Formula & Symmetry & Theory & Formation energy [eV per atom] \\
\hline
LaMnHfO5 & Cc & r2SCAN+U & -3.3 \\
Mo3As5 & Pm & r2SCAN+rVV10 & -0.3 \\
RhTiS3 & P1 & r2SCAN+rVV10 & -1.1 \\
Fe2Al2Ge & I4/mmm & r²SCAN & 0.0 \\
Mn3Ir5 & Cmmm & r²SCAN & -0.3 \\
Mg3SbP & C2/m & r2SCAN+rVV10 & -0.6 \\
Hg3Bi2P4 & Pm & r2SCAN+rVV10 & 0.0 \\
Ga5BiP4 & P3m1 & r2SCAN+rVV10 & -0.3 \\
YV6W & P2_1/m & r²SCAN & 0.0 \\
Li5NbO4 & C2/c & r²SCAN & -2.2 \\
CaSn8 & R-3m & r²SCAN & -0.1 \\
YNiZn4 & Cmcm & r²SCAN & -0.3 \\